Computed values

* bond-breaking step Ir(CH2CHCH2)3* → Ir(CH2CHCH2)2(CH2CCH2)* + hydrogen adatom on iridium (111) with a preadsorbed NH density of 5.6 nm⁻², supercell area of 1.61 nm²: rev-vdW-DF2 (remark: this method missed its lab check on clean surfaces' barriers; the layer has a lower arrangement that the search missed; the search may have missed a lower arrangement of the layer; it binds differently on the clean surface) difference in gas-referenced transition-state energy between the covered and clean surfaces (covered − clean) 1.10 eV
* splitting of surface-bound HCHO into surface-bound CH2 and one O adatom on Ru(0001) with C6H5C2H5 preadsorbed at an areal density of 1.3 nm⁻², 1.59 nm² cell, PhEt: ethylbenzene: optB88-vdW//rev-vdW-DF2 (remark: the same calculation in rev-vdW-DF2 missed its lab check on clean surfaces' barriers; the clean surface's cell may differ in width) difference in gas-referenced transition-state energy between the covered and clean surfaces (covered − clean) 0.05 eV
* the reaction MoO2Br2* + B* → MoO2Br* + BBr* on Mo(321) precovered with 16.2 B per nm², 1.11 nm² cell: optB88-vdW//rev-vdW-DF2 (remark: the same calculation in rev-vdW-DF2 missed its lab check on clean surfaces' barriers; the search may have missed a lower arrangement of the layer) difference in gas-referenced transition-state energy between the covered and clean surfaces (covered − clean) 2.69 eV
* the reaction CH3CH(CH3)OH* → CH3CH(CH2)OH* + H* on Rh(111) precovered with 1.9 acac per nm², 1.57 nm² cell, acac: acetylacetonate: RPBE//rev-vdW-DF2 (remark: the clean surface's cell may differ in width) difference in gas-referenced transition-state energy between the covered and clean surfaces (covered − clean) 0.27 eV